First-principles data

Within GW (G0W0@r2SCAN), the point defect Ag_Cu in SrCu2O2 (#141) (site fraction 1/12) is found to have a computed largest energy gap near the Fermi level of 2.425 eV and a computed HOMO-LUMO gap of 2.425 eV. Experiment gives SrCu2O2 (I41/amd) a band gap of 3.2 eV (p-type). Within HSE, Al6P5Sb (#156) is found to have a computed largest energy gap near the Fermi level of 0.508 eV and a computed HOMO-LUMO gap of 0.508 eV. pyrochlore Sc2Si2O7 (Fd-3m) was studied in HSE, where its computed largest energy gap near the Fermi level equals 5.679 eV and its computed HOMO-LUMO gap equals 5.679 eV. Within HSE, a neutral Bi-on-Hf antisite in Hf2Pt2InBi (I-42d) (24-atom cell) is found to have a computed largest energy gap near the Fermi level of 0.875 eV and a computed HOMO-LUMO gap of 0.000 eV. zinc-blende ZnSe (F-43m) was studied in DFT-LDA, where its computed largest energy gap near the Fermi level equals 1.050 eV and its computed HOMO-LUMO gap equals 1.050 eV. Experimentally, it has a band gap of 2.69 eV. Within CAM-B3LYP, the point defect C_O (6-fold site) in BaZrO3 (#140) (4.17% C substitution) is found to have a computed largest energy gap near the Fermi level of 5.358 eV, a computed HOMO-LUMO gap of 5.358 eV, a total spin moment ms of the cell of 2 μB and a maximum local spin moment of 0.745 μB. In the lab, undoped BaZrO3 (cubic perovskite, Pm-3m) shows a band gap of 5.3 eV. Substitutional Zn on the B site (site 2 of 2) in BS<sub>2</sub> (P2<sub>1</sub>/c, monoclinic) (1 out of 8) was studied in DFT-LDA (remark: doubtful: the moment doesn't fit the electron count, so bands are partly filled on this k-mesh), where its computed largest energy gap near the Fermi level equals 1.688 eV and its computed HOMO-LUMO gap equals 0.000 eV. The point defect Bi_Mg (site 1 of 3) in Mg3Sc2SiO8 (#8) (site fraction 1/6) was studied in HSE, where its computed largest energy gap near the Fermi level equals 2.791 eV, its computed HOMO-LUMO gap equals 1.516 eV, its total spin moment ms of the cell equals 1 μB and its maximum local spin moment equals 0.142 μB. The point defect Zr_La in LaScGeO5 (#15) (site fraction 1/4) was studied in DD-r2SCANH, where its computed largest energy gap near the Fermi level equals 3.698 eV, its computed HOMO-LUMO gap equals 2.963 eV, its total spin moment ms of the cell equals 1 μB and its maximum local spin moment equals 0.727 μB. The point defect Te_Be^{×} in Be2Zn2STe3 (#115) (simulation box of 32 atoms) was studied in HSE, where its computed largest energy gap near the Fermi level equals 0.801 eV and its computed HOMO-LUMO gap equals 0.801 eV. Within DFT-LDA, GaB4As5 (Cm) is found to have a computed largest energy gap near the Fermi level of 0.431 eV and a computed HOMO-LUMO gap of 0.431 eV. Ba2HgSb2 (#36) was studied in r2SCANh, where its computed largest energy gap near the Fermi level equals 0.676 eV and its computed HOMO-LUMO gap equals 0.676 eV. Within HSE03, the point defect Ga_C in C (#227) (site fraction 1/54) is found to have a computed largest energy gap near the Fermi level of 3.831 eV and a computed HOMO-LUMO gap of 0.000 eV. Experiment gives C (diamond, Fd-3m) a band gap of 5.47 eV (undoped). P substituting for Se (site 2 of 2) in Sn4PtS8Se2 (Cm) (1 in 4) was studied in HSE06+D3(BJ), where its computed largest energy gap near the Fermi level equals 0.782 eV, its computed HOMO-LUMO gap equals 0.457 eV, its total spin moment ms of the cell equals 1 μB and its maximum local spin moment equals 0.424 μB. The point defect Ca_Mg in MgNi2O4 (#141) (site fraction 1/4) was studied in HSE, where its computed largest energy gap near the Fermi level equals 1.692 eV, its computed HOMO-LUMO gap equals 1.692 eV, its total spin moment ms of the cell equals 8 μB and its maximum local spin moment equals 0.921 μB. The point defect P_Sb (site 6 of 8) in In3AlSb4 (#8) (site fraction 1/16) was studied in GW (G0W0@r2SCAN), where its computed largest energy gap near the Fermi level equals 0.580 eV and its computed HOMO-LUMO gap equals 0.580 eV. Within rVV10, the point defect Bi_Sn in PbSnS3 (#62) (site fraction 1/8) (remark: doubtful: the moment doesn't fit the electron count, so bands are partly filled on this k-mesh) is found to have a computed largest energy gap near the Fermi level of 0.668 eV and a computed HOMO-LUMO gap of 0.000 eV. Experimentally, undoped PbSnS3 (orthorhombic, Pnma) has a band gap of 1.05 eV. Within r2SCANh, zinc-blende BeS (F-43m) is found to have a computed largest energy gap near the Fermi level of 4.165 eV and a computed HOMO-LUMO gap of 4.165 eV. Experimentally, it has a band gap of 5.5 eV. thortveitite-type Ca2As2O7 was studied in TASK, where its computed largest energy gap near the Fermi level equals 5.747 eV and its computed HOMO-LUMO gap equals 5.747 eV. The point defect Cl_F (4-fold site) in NaF3 (#166) (site fraction 1/24) was studied in DSH, where its computed largest energy gap near the Fermi level equals 6.089 eV and its computed HOMO-LUMO gap equals 6.089 eV. Within evGW@r2SCAN, SrW2O6 (C2/m) is found to have a computed largest energy gap near the Fermi level of 3.439 eV and a computed HOMO-LUMO gap of 3.439 eV. Within r2SCAN+D3(BJ)-ATM, the point defect Zn_Ag in Ag2CdSiS2Se2 (#5) (site fraction 1/8) is found to have a computed largest energy gap near the Fermi level of 1.032 eV and a computed HOMO-LUMO gap of 0.000 eV. Within HSE, Ca2HfPbO6 (#14) is found to have a computed largest energy gap near the Fermi level of 3.902 eV and a computed HOMO-LUMO gap of 3.902 eV. Within HSE, the point defect Se_S^{×} (site 1 of 5) in Hg2Zn6S5Se3 (#160) (simulation box of 48 atoms) is found to have a computed largest energy gap near the Fermi level of 0.881 eV and a computed HOMO-LUMO gap of 0.881 eV.